Calculated properties

1. Ge dangling bond (backed by two Si and one Ge) with added OH near the interface of SiO2 on relaxed Si0.5Ge0.5(001), 0.5 Å from interface 2 on the Si0.5Ge0.5 side: TASK (remark: one site in one model; one charge is only metastable; a lower structure may be missing; the passivant doesn't stay bonded at the defect; the defect moves or rebonds away from this site; its rebonding leaves an atom further out short of a bond; the same calculation in HSE06 missed its lab check) transition level above valence band of Si0.5Ge0.5 (0/-2) 1.13 eV